Q: What does crystal optics for second-harmonic generation (r2SCAN+rVV10's bands, shifted to HSE06's gap) give for Pb4S6Si (Cc) (wavelength: 1550)?
A: The birefringent walk-off at the best phase-matching orientation for a 1550 nm pump is 1.6 deg, the birefringence at a wavelength of 1550 nm is 0.144 and the shortest wavelength generated by phase-matched frequency doubling is 692 nm.

Task: estimate the crystal optics for second-harmonic generation (r2SCAN's bands, shifted to HSE06's gap) result for orthorhombic Bi2MoO6 (wavelength: 1550).
Answer: birefringent walk-off at the best phase-matching orientation for a 1550 nm pump 1.7 deg, birefringence at a wavelength of 1550 nm 0.080 and shortest wavelength generated by phase-matched frequency doubling 535 nm

Q: What does crystal optics for second-harmonic generation (r2SCAN+rVV10's bands, shifted to HSE06's gap) give for N2S3O (Cc) (wavelength: 1550)?
A: The birefringent walk-off at the best phase-matching orientation for a 1550 nm pump is 6.0 deg, the birefringence at a wavelength of 1550 nm is 0.192 and the shortest wavelength generated by phase-matched frequency doubling is 432 nm.